Simulation summary

r²SCAN gives trigonal Zn₂Pt₂ScCa (space group P3̄m1, trigonal) a σ_abs/V for a small spherical nanoparticle in water at λ = 400–700 nm of 19 μm²/μm³ and a σ_abs/V for a small spherical nanoparticle in water at λ = 700–1350 nm of 6.8 μm²/μm³.
r²SCAN gives orthorhombic PdRh₆Hf₅ (space group Immm, orthorhombic) a σ_abs/V for a small spherical nanoparticle in water at λ = 400–700 nm of 13 μm²/μm³ and a σ_abs/V for a small spherical nanoparticle in water at λ = 700–1350 nm of 5.6 μm²/μm³.
r²SCAN gives Ti6RuTe2 (space group P-62m) a σ_abs/V for a small spherical nanoparticle in water at λ = 400–700 nm of 12 μm²/μm³ and a σ_abs/V for a small spherical nanoparticle in water at λ = 700–1350 nm of 4.2 μm²/μm³.
r²SCAN gives ilmenite silver bismuthate a σ_abs/V for a small spherical nanoparticle in water at λ = 400–700 nm of 17 μm²/μm³ and a σ_abs/V for a small spherical nanoparticle in water at λ = 700–1350 nm of 6.0 μm²/μm³.
r²SCAN+rVV10 predicts that TbZrSb (space group I4/mmm) has a σ_abs/V for a small spherical nanoparticle in water at λ = 400–700 nm of 16 μm²/μm³ and a σ_abs/V for a small spherical nanoparticle in water at λ = 700–1350 nm of 7.9 μm²/μm³.
r²SCAN predicts that tetragonal Pt₆IrNi (space group I4/mmm, tetragonal) has a σ_abs/V for a small spherical nanoparticle in water at λ = 400–700 nm of 10 μm²/μm³ and a σ_abs/V for a small spherical nanoparticle in water at λ = 700–1350 nm of 2.0 μm²/μm³.
r²SCAN gives tetragonal Pt₂RhCr (space group I4/mmm, tetragonal) a σ_abs/V for a small spherical nanoparticle in water at λ = 400–700 nm of 11 μm²/μm³ and a σ_abs/V for a small spherical nanoparticle in water at λ = 700–1350 nm of 2.8 μm²/μm³.
r²SCAN predicts that Zr2CS (space group R3m) has a σ_abs/V for a small spherical nanoparticle in water at λ = 400–700 nm of 16 μm²/μm³ and a σ_abs/V for a small spherical nanoparticle in water at λ = 700–1350 nm of 5.6 μm²/μm³.
r²SCAN gives LaAg2 (space group Cmcm) a σ_abs/V for a small spherical nanoparticle in water at λ = 400–700 nm of 23 μm²/μm³ and a σ_abs/V for a small spherical nanoparticle in water at λ = 700–1350 nm of 4.8 μm²/μm³.
r²SCAN gives cubic AlCa₃O (space group Pm3̄m, cubic) a σ_abs/V for a small spherical nanoparticle in water at λ = 400–700 nm of 14 μm²/μm³ and a σ_abs/V for a small spherical nanoparticle in water at λ = 700–1350 nm of 16 μm²/μm³.
r²SCAN gives Zn2In (space group P63/mmc) a σ_abs/V for a small spherical nanoparticle in water at λ = 400–700 nm of 4.1 μm²/μm³ and a σ_abs/V for a small spherical nanoparticle in water at λ = 700–1350 nm of 1.1 μm²/μm³.
r²SCAN predicts that tetragonal RhNiLaGe₂ (space group I4̄m2, tetragonal) has a σ_abs/V for a small spherical nanoparticle in water at λ = 400–700 nm of 18 μm²/μm³ and a σ_abs/V for a small spherical nanoparticle in water at λ = 700–1350 nm of 8.3 μm²/μm³.